We ran DLPNO-CCSD(T)/CBS//B3LYP-D4 plus ωB97M-V/SMD solvation on the aqueous oxidation of the Si-P bond of Si(OH)3-PH2 (a cluster model of phosphorus-doped silicon) by HO2⁻ (multistep oxidation in 1 M etchant with 3 extra explicit solvent waters) (remark: this method missed its lab check) and found that its Gibbs free energy of activation ΔG‡ at 25 °C for the greatest climb from the reactants or any previously reached minimum is 40.4 kJ mol⁻¹ and its log10 of the pseudo-first-order Eyring rate constant per bond in s⁻¹ at 25 °C and 1 mol/L etchant is 5.7.

We ran LC-ωPBE-D3(BJ)/SMD//B3LYP-D4 on the wet-etch step in which aqueous F⁻ breaks the Sn-O bond of the SnO₂ cluster model Sn(OH)₃-OSn(OH)₃ (6 additional explicit water molecules, 1 M etchant, alternative to the lowest pathway found, incoming group binds to the metal first) (remark: this method missed its lab check; rough, as a constrained structure stands in for a saddle; the metal has fewer neighbors than in many solids, so may react far more easily than its film; the metal may hold too few waters; ωB97M-V's barriers on metals are below measured ones; forms with a further bridge, which can be much lower, were left out) and found that its Gibbs free energy of activation ΔG‡ at 25 °C for the greatest climb from the reactants or any previously reached minimum is 53.1 kJ mol⁻¹.

When the cleavage by F⁻ ion in water of the Si-O bond linking SiH(CH₃)₂ and OSiH₃ in a cluster model of a silylated oxide or low-k film (3 extra explicit H2O, [etchant] = 1 M, associative pathway) is calculated with ωB97M-V/SMD//B3LYP-D4 (remark: this method missed its lab check), the Gibbs free energy of activation ΔG‡ at 25 °C for the greatest climb from the reactants or any previously reached minimum is 69.9 kJ mol⁻¹, the log10 of the pseudo-first-order Eyring rate constant per bond in s⁻¹ at 25 °C and 1 mol/L etchant is 0.5 and the decimal logarithm of the second-order Eyring rate coefficient per bond in dm³ mol⁻¹ s⁻¹ at 25 °C and infinite dilution is 0.5.

We ran ωB97M-V/SMD//B3LYP-D4 on the reaction of the NH₂O⁻ ion with Ge(SiH₃)₃-H (a cluster model of SiGe) in water that breaks the Ge-H bond (3 extra explicit H2O, [etchant] = 1 M, associative pathway) (remark: this method missed its lab check; ωB97M-V's barriers for Ge and SiGe are far above those from measured etch rates) and found that its Gibbs free energy of activation ΔG‡ at 25 °C for the greatest climb from the reactants or any previously reached minimum is 126.0 kJ mol⁻¹, its log10 of the pseudo-first-order Eyring rate constant per bond in s⁻¹ at 25 °C and 1 mol/L etchant is -9.3 and its decimal logarithm of the second-order Eyring rate coefficient per bond in dm³ mol⁻¹ s⁻¹ at 25 °C and infinite dilution is -9.3.

When the aqueous cleavage of the Al-O bond of Al(OH)2(H2O)-OSi(OH)3 (a cluster model of a silicate of Al) by acetic acid (3 additional explicit water molecules, 1 M etchant, alternative to the lowest pathway found, incoming group binds to the metal first) is calculated with r2SCAN-D4/SMD//B3LYP-D4 (remark: this method missed its lab check; the metal has fewer neighbors than in many solids, so may react far more easily than its film; the metal may hold too few waters; ωB97M-V's barriers on metals are below measured ones; forms with a further bridge, which can be much lower, were left out), the Gibbs free energy of activation ΔG‡ at 25 °C for the greatest climb from the reactants or any previously reached minimum is 47.7 kJ mol⁻¹.

When the aqueous oxidation of the Ge-Si bond of GeH2(SiH3)-SiH3 (a cluster model of SiGe) by HO2⁻ (4 further explicit waters, etchant at 1 mol/L, an alternative to the lowest path found, multistep oxidation) is calculated with r2SCAN-D4/SMD//B3LYP-D4 (remark: this method missed its lab check; ωB97M-V's barriers for Ge and SiGe are far above those from measured etch rates), the Gibbs free energy of activation ΔG‡ at 25 °C for the greatest climb from the reactants or any previously reached minimum is 32.7 kJ mol⁻¹.

When wet NH₂O⁻ etch of the Si-B bond of SiH₂(OH)-BH₃⁻ (boron-doped Si cluster) (3 extra explicit H2O, [etchant] = 1 M, direct route, no adduct) is calculated with DLPNO-CCSD(T)/CBS//B3LYP-D4 plus ωB97M-V/SMD solvation (remark: this method missed its lab check; continuum solvation is poor at so high a charge), the Gibbs free energy of activation ΔG‡ at 25 °C for the greatest climb from the reactants or any previously reached minimum is 128.4 kJ mol⁻¹ and the log10 of the pseudo-first-order Eyring rate constant per bond in s⁻¹ at 25 °C and 1 mol/L etchant is -9.7.

When acidic Si–Ge hydrolysis (cluster: SiH₃-GeH₃, model for: SiGe, etchant: aq. H₃O⁺) (3 extra explicit H2O, [etchant] = 1 M, direct route, no adduct) is calculated with r2SCAN-D4/SMD//B3LYP-D4 (remark: this method missed its lab check; probably too high, as the hydronium must stay beside the bond; ωB97M-V's barriers for Ge and SiGe are far above those from measured etch rates), the Gibbs free energy of activation ΔG‡ at 25 °C for the greatest climb from the reactants or any previously reached minimum is 148.9 kJ mol⁻¹ and the log10 of the pseudo-first-order Eyring rate constant per bond in s⁻¹ at 25 °C and 1 mol/L etchant is -13.3.